DFT results

Within DFT-LDA, NaZn2GaO4 (I-42m) (-1% biaxial strain in the (110) plane) is found to have a calculated smallest direct gap of 1.725 eV.
Within HSE06+D3(BJ), BaBi2O4 (C2/m) (at 4.5 GPa) is found to have a calculated smallest direct gap of 3.525 eV.
RbLiS (rubidium lithium sulfide) (P-6m2) (lattice parameters set to RbLiSe values) was studied in HSE, where its calculated smallest direct gap equals 3.250 eV.
NaAu2Cl3 (sodium gold chloride) (I4/mmm) (lattice parameters set to NaAg2Cl3 values) was studied in HSE (remark: doubtful), where its calculated smallest direct gap equals 2.450 eV.